DFT results

Calculations on La₃GaSb (space group P2₁/m) with r2SCAN+rVV10 yield a DOS(E_F) of 0.45 per eV per atom. Calculations on K₄MnSc₃Te₈ (space group R-3m) with r2SCAN+rVV10 yield a minimum manganese–tellurium bond distance d_min of 2.89 Å, a minimum scandium–tellurium bond distance d_min of 2.94 Å and a minimum potassium–tellurium bond distance d_min of 3.44 Å. Calculations on Sc₃SiTe₂ (space group C2/m) with DFT (r2SCAN) yield a (ρλ)_max (worst transport axis) of 32.1 ×10⁻¹⁶ Ω m². Calculations on C₄₀H₂₄CuN₆O₆ (space group P-1) with r2SCAN+rVV10 yield a C11 of 60.0 GPa, a C12 of 14.0 GPa, a C13 of 25.2 GPa, a C22 of 18.7 GPa, a C23 of 9.3 GPa and a C33 of 24.5 GPa. Calculations on SrHfTe₃ (space group C2/m) with r2SCAN shifted to the HSE06 gap + spin-orbit coupling yield a theoretical absorption threshold measured from the band-gap energy of 0.62 eV, a direct-transition absorption onset at α = 10 × 10⁴ cm⁻¹ of 1.93 eV, an α_dir(589 nm) of 21 per μm and a limiting efficiency of a 0.5-micrometre-thick solar cell based on the direct absorption spectrum of 16.3 %. Calculations on VMn₄Al₃ (space group P4/mmm) with DFT (r2SCAN) yield a K_0 of 93 GPa. With DFT (r2SCAN), we obtain for Co₃Ni₈ (space group C2/m) a net magnetization of 1.03 μ_B/atom. With DFT (r2SCAN), we obtain for Ba₂Ag₄Zn₃Sn (space group P-4m2) a number of electrons in occupied 5p states per Ba atom of 6.0, a mean energy of the filled barium 5p states measured from the Fermi level of -13.85 eV, a number of electrons in occupied 4d states per Ag atom of 9.9, a mean energy of the filled silver 4d states measured from the Fermi level of -5.07 eV, a number of electrons in occupied 3d states per Zn atom of 10 and a mean energy of the filled zinc 3d states measured from the Fermi level of -7.46 eV. Calculations on Y2RuPt3Al4 (space group P-4m2) with DFT (r2SCAN) yield an Y-site V_zz of 1.54 ×10²¹ V/m², an EFG asymmetry parameter η at the Y site of 0.45, a Ru-site V_zz of 8.99 ×10²¹ V/m², an EFG asymmetry parameter η at the Ru site of 0.00, a magnitude of the Ru quadrupole coupling constant of 100 MHz and a highest Ru NQR frequency of 30.0 MHz. Calculations on Lu₃Ir₂Hg (space group P4/mmm) with DFT (r2SCAN) yield a 5d-projected local density of states at the Fermi level per eV per lutetium atom of 0.35, a 4f-projected local density of states at the Fermi level per eV per lutetium atom of 0.002, a 5d-projected local density of states at the Fermi level per eV per iridium atom of 0.40 and a 5d-projected local density of states at the Fermi level per eV per mercury atom of 0.022. Calculations on CuInI₃Br (space group P1) with r2SCAN+rVV10 yield a mean Bader effective charge Q_B of Cu of 0.43 e, a mean Bader effective charge Q_B of In of 1.19 e, a mean Bader effective charge Q_B of I of -0.37 e and a mean Bader effective charge Q_B of Br of -0.52 e. With r2SCAN+rVV10, we obtain for C₂₄H₂₆N₄O₁₄ (space group P-1) an atomic volume of 9.3 Å³ per atom. Calculations on Ga2ZrBr4Cl2 (space group C2/m) with r2SCAN+rVV10 yield a hole effective mass at 18° from the normal to the ab plane of 0.78 mₑ, a hole effective mass at 18° from the a axis of 2.0 mₑ and a hole effective mass along the b axis of 2.8 mₑ. Calculations on Ti8Bi (space group I4/mmm) with DFT (r2SCAN) yield a ΔH_f of -0.06 eV atom⁻¹. With r2SCAN+U, we obtain for Cs2NaUOF5 (space group I4mm) a net magnetization of 0.20 μ_B/atom. With DFT (r2SCAN), we obtain for Ti₂V₂Pd (space group I4/mmm) a lightness (L*) of 82, a CIELAB a* of 0.00, a yellowness (b*) of 11 and a chroma (C*_ab) of 11. With DFT (r2SCAN), we obtain for Ga8As7N (space group F-43m) a minimum gallium–nitrogen bond distance d_min of 2.12 Å and a minimum gallium–arsenic bond distance d_min of 2.39 Å. Calculations on CaNiPuS₃ (space group Cmcm) with DFT (r2SCAN) yield a mean energy of the filled sulfur 3p states measured from the Fermi level of -3.94 eV. With r2SCAN+rVV10, we obtain for RbY₂AgS₄ (space group Cmcm) an Y-site V_zz of 2.00 ×10²¹ V/m² and an EFG asymmetry parameter η at the Y site of 0.05. Calculations on Ta₃Mo₃N₄ (space group P4mm) with DFT (r2SCAN) yield an optical absorption per unit volume of a small spherical particle in water between 400 and 700 nm of 14 μm²/μm³ and an optical absorption per unit volume of a small spherical particle in water between 700 and 1350 nm of 4.6 μm²/μm³. With DFT (r2SCAN), we obtain for YB₂C₂ (space group P4/mbm) an optical dielectric constant (real part, 633 nm) of -0.18 and an imaginary part of the relative permittivity at 633 nm of 5.9. With r2SCAN shifted to the HSE06 gap, we obtain for CsPO₂F₂ (space group Pnma) a refractive index in the long-wavelength limit of 1.47, an electronic contribution to the dielectric constant of 2.17, a 589 nm refractive index of 1.48, a Δn (long-wavelength limit) of 0.046, a birefringence at 589 nm of 0.048 and an Abbe's number of 84. Calculations on Zr₆FeRu₅ (space group Immm) with DFT (r2SCAN) yield a (ρλ)_max (worst transport axis) of 27.0 ×10⁻¹⁶ Ω m². Calculations on Zr₃Ni₈Au (space group P3m1) with DFT (r2SCAN) yield a 4d-projected local density of states at the Fermi level per eV per zirconium atom of 0.70, a 3d-projected local density of states at the Fermi level per eV per nickel atom of 0.64 and a 5d-projected local density of states at the Fermi level per eV per gold atom of 0.055. Calculations on CuRuTaO6 (space group P42nm) with DFT (r2SCAN) yield a ρ_calc of 7.49 g/cc. With DFT (r2SCAN), we obtain for V₂CrGa (space group P4₂/mmc) an atomic volume of 13.9 Å³ per atom. Calculations on LaPtGeO (space group P4/nmm) with DFT (r2SCAN) yield an optical dielectric constant (real part, 633 nm) of 7.7 and an imaginary part of the relative permittivity at 633 nm of 4.8. Calculations on CTA (CsTiO(AsO₄)) with r2SCAN + spin-orbit coupling yield a r2SCAN band gap with spin-orbit coupling of 3.53 eV. Calculations on ZrTi₂Ga₅ (space group I4/mmm) with DFT (r2SCAN) yield a K_0 of 116 GPa. Calculations on Y₃Sb₂Te (space group P-3m1) with r2SCAN+rVV10 (remark: metallic, and in good metals electrons carry most of the heat) yield a charge-carrier thermal conductivity LσT at 300 K calculated with r²SCAN of 33 W m⁻¹ K⁻¹, a Pugh's ratio B/G of 1.62, a longitudinal speed of sound of 4.46 km/s, a S-wave velocity V_S of 2.59 km/s, a mean acoustic wave velocity of 2.88 km/s, a θ_D of 277 K and a theoretical minimum κ_L of 0.56 W m⁻¹ K⁻¹. Calculations on IrZnGe (space group P4/nmm) with DFT (r2SCAN) yield a mean atoms-in-molecules (AIM) basin volume for Ir of 18.4 Å3, a mean atoms-in-molecules (AIM) basin volume for Zn of 13.0 Å3 and a mean atoms-in-molecules (AIM) basin volume for Ge of 16.2 Å3. With DFT (r2SCAN), we obtain for UPb₃ (space group Pm-3m) a lightness (L*) of 86, a CIELAB a* of 2, a yellowness (b*) of 5 and a chroma (C*_ab) of 6.